First-principles data

At the r2SCAN level, a freestanding 1.05 nm thick membrane with (110) surface orientation, made of ruthenium aluminide (RuAl) [Pm-3m] (5 atomic layers, with 7.9 Cl atoms/nm² adsorbed in an ordered layer on the top face, 300 K, current along [001]) (remark: not checked against measurements; magnetic here, unlike the bulk, perhaps spuriously; functionals differ widely on its moments; the adsorbed atoms are so close that they probably repel and overlap) shows a ballistic conductance normalised to width of 15.1 G₀/nm, an area-normalized ballistic conductance of 1.11 ×10¹⁵ S/m², a (G_bal/A)/(G_bal/A)_bulk of 0.873, a σ/σ_bulk (same constant τ) of 0.648, a G↑/(G↑ + G↓) in the ballistic limit (↑ = majority spin) of 46 % and a ballistic conductance normalised by that of the bare film for the same transport direction of 0.983. According to DLPNO-CCSD(T)/CBS//B3LYP-D4 plus ωB97M-V/SMD solvation, the conversion of Si(OH)(CH3)2(OSiH3) and H3PO4 to Si(OH)(CH3)2(OP(O)(OH)2) and SiH3(OH) in aqueous medium (undissociated molecules at 1 mol/L in pure water, no explicit solvent) (remark: checked against only a few measurements) has a free energy of reaction ΔG_r (T = 25 °C) of 5.8 kJ/mol. At the ωB97M-V//r²SCAN+rVV10 level, the reaction Hf* + 4 Cl* + Hacac(g) → Hf vacancy + HfCl3(acac)(g) + HCl(g) at a top Hf atom (originally bonded to 4 O and 3 Cl) on chlorinated monoclinic HfO2(-111), with 9.2 Cl per nm² (1.31 nm² cell) (remark: r2SCAN+rVV10 missed its lab check on which materials etch; includes the strain of a crowded layer; may include a rearrangement of the surface) shows an energy of the overall reaction per atom removed of 1.23 eV. At the PBEsol level, the polar Pca2₁ phase of ZrO2 with 6.25 cat.% Y and 6.25 cat.% Nb ((001) film at -2% biaxial strain, one quasi-random Zr28Y2Nb2O64 cell, uniform polarization reversal with the polar and spacer layers swapping roles) (remark: the same calculation in r2SCAN+rVV10 missed its lab check; real films switch at far lower fields) shows an intrinsic coercive field from max. dE/dP along the path, forward switching of 9.0 MV/cm and an intrinsic coercive field from the maximum slope of the switching path, backward of 9.8 MV/cm. According to HSE06 ΔSCF, an O atom (bonded to 3 Zr at 2.08 to 2.17 Å; 4.4 Å into the amorphous ZrO2 from the SiO2/ZrO2 interface nearest the channel's upper face) in a stack of ZrO2 on Si(001) with an interfacial SiO2 layer (remark: atoms' shifts narrowly missed their lab check; one small model of the interface; includes this model's interface dipole) has an O 1s XPS chemical shift referenced to the mean line in the interior of the amorphous SiO2 above the channel of -1.80 eV. At the scalar-relativistic ωB97M-V level, an isolated Li⁰–W⁰ atom pair (lowest electronic state found, relative to the separate atoms) (remark: not checked against measurements; lacks spin-orbit coupling, which matters here) shows an interatomic potential at 0.7 Å of 122.6 eV, an interatomic potential at 0.8 Å of 75.41 eV, an interatomic potential at 0.9 Å of 46.93 eV, an interatomic potential at 1 Å of 29.38 eV, an interatomic potential at 1.1 Å of 18.61 eV and an interatomic potential at 1.2 Å of 12.05 eV. At the r2SCAN level, carbon in an interstitial position (C_{i}) in monoclinic zirconia [P2_1/c] (charge +2) (remark: such values missed their lab check) shows an O 1s binding energy shift from the defect-free crystal in the initial-state approximation, for one atom 1.3 Å from the defect centre (lower value of 2 site types at this distance) of 2.81 eV, an initial-state O 1s core-level shift (CLS, binding-energy scale) from pristine bulk for one atom in the shell 1.3 Å from the defect center, higher in value of the shell's 2 site classes of 2.97 eV, an initial-state O 1s core-level binding energy shift relative to the pristine crystal for an atom 2.4 Å from the defect center of 0.25 eV, an initial-state O 1s core-level binding energy shift relative to the pristine crystal for an atom 2.5 Å from the defect center of 0.34 eV, an initial-state O 1s core-level binding energy shift relative to the pristine crystal for an atom 2.6 Å from the defect center of 0.15 eV and an initial-state O 1s core-level binding energy shift relative to the pristine crystal for an atom 2.7 Å from the defect center of 0.44 eV. According to HSE06 + Boltzmann transport with a constant mean free path, LuRhIn [Pnma] (r2SCAN structure, axes b < a < c) (remark: the same calculation in r2SCAN missed its lab check; so anisotropic that a polycrystal's value can lie far from the mean) has an ordinary low-field Hall coefficient R_H for B ∥ a at 295 K (negative for electrons) of 4.26 ×10⁻¹⁰ m³/C, an ordinary R_H (B ∥ b, B → 0, 295 K) of 3.40 ×10⁻¹⁰ m³/C, a low-field ordinary Hall coefficient R_H at 295 K for B ∥ c of 2.38 ×10⁻¹⁰ m³/C and an orientationally averaged weak-field ordinary Hall coefficient at 295 K of 3.35 ×10⁻¹⁰ m³/C. According to HSE06 on r²SCAN+rVV10 geometries, monoclinic (P21/c) Hf0.5Zr0.5O2 with Si on 6.25% of the cation sites and uncompensated vacancies on 3.12% of the O sites (stress-free, one quasi-random Hf15Zr15Si2O62 cell) (remark: not checked against measurements; the polar phase is strongly distorted) has a ΔE_HOMO relative to the polar Pca2_1 phase, aligned at the anions of 0.04 eV and a CBO with respect to the polar Pca21 phase, aligned at the anions of -0.03 eV. According to HSE06 on r²SCAN geometries, a Ga atom (bonded to 4 O; to 5 O without the defect; 2.39 Å from the defect) at an O vacancy holding one H (charge +1; as H on metal; the missing O was bonded to 3 Ga; nearest metals Ga at 1.8 Å, Ga at 2.2 Å, Ga at 2.4 Å, Ga at 3.3 Å and Ga at 3.5 Å) in amorphous Ga-Zn-O with Ga:Zn = 5:1 (remark: such values missed their lab check; a learned potential made the glass) has a C_Q (e²qQ/h) of ⁷¹Ga of 39.4 MHz. According to RPBE ΔSCF on r²SCAN+rVV10 geometries, a surface Mo atom (bonded to 10 Mo, and to N of the adsorbate; level with the adsorbate-free surface's top heavy atom; one of 3 alike) beside intact adsorbed N2O on adsorbate-free Mo (110) facet (coverage 0.89 per nm²) (remark: at best metastable, as a reacted form is lower) has a Mo 3d5/2 BE (vs. E_F, one-point calibration to experiment) of 227.79 eV and a Mo 3d5/2 CLS relative to the substrate component of -0.11 eV. At the ωB97M-V//ωB97X-D3(BJ) level, gaseous GeMe2F (name: fluorodimethylgermanium) (remark: not checked against measurements) shows a first vertical ionization energy of 8.13 eV, an adiabatic ionisation potential (AIP) of 6.99 eV, a vertical EA of 1.02 eV, an adiabatic electron affinity EA_ad of 1.77 eV and a vertical electron detachment energy of the anion of 2.25 eV.